Crystal & Case & Functional & Remark & Energy of formation from the perovskites, 0.5 CaTiO$_{3}$ + 0.5 YAlO$_{3}$ [meV per formula unit] \\
\hline
perovskite CaTiO3 with 4 Y for Ca and 4 Al for Ti in 8 formula units & one quasi-random cell, stress-free & GGA-PBEsol & not checked against measurements; the perovskite cell's tilts and polarity may come from its cation order & 58.4 \\